Computed values

bare NiSi(010), in the setting Pnma, whose b is the shortest axis, surface Ni atom (bonded to 4 Si, and to 2 Si of the adsorbate; 0.2 Å above the adsorbate-free surface's top heavy atom) beside reacted Si2H6 (split into H4Si2 (on Ni) and 2 × H (on Si)), coverage 0.89 per nm²; r2SCAN+rVV10 (remark: the thin slab distorts; the surface is metastable, as it has a lower form; other products may be lower); length of the shortest nickel–silicon bond 2.26 Å; max. Ni-Si bond distance 2.43 Å; minimum Ni–Si bond distance to the adsorbed species 2.26 Å; maximum bond length r_max(Ni–Si_ads) 2.27 Å